Q: What does BEEF-vdW give for Ca3FeN3 (space group P6_3/m, no. 176)?
A: The electronic density of states near the Fermi level (within about 0.4 eV) is 0.310 states/eV per atom and the largest local spin magnetic moment μ_spin is 1.825 Bohr magnetons.

Task: estimate the DFT-r2SCAN result for Si substituting for In (6-fold site) in Ni3AgIn2 (space group P-6m2) (1 in 12).
Answer: electronic density of states near the Fermi level (within about 0.4 eV) 0.669 states/eV per atom